First-principles data

PBEsol predicts that the band of the bend of OH bonded to Si (mixed with the Si-O stretch of OH bonded to Si; motion of the slab's own bonds; the 3rd highest in wavenumber of 3 such; one mode per cell) at the reacting site before the step (O)2Hf(NEtMe)2* + H2O → (O)2Hf(NEtMe)(OH)* + HNEtMe (earlier: Hf(NEtMe)4 binds at O-H and loses NEtMe as HNEtMe, then the grafted group loses NEtMe as HNEtMe to another O-H) on SiO$_{2}$ (amorphous, surface OH: 4.1 nm⁻²) (lateral cell size 1.5 nm²) (remark: such values missed their lab check in r2SCAN+rVV10; one small patch, and a learned potential made the glass; less sure, as it couples to atoms that were held) has a harm. freq. of 828 1/cm.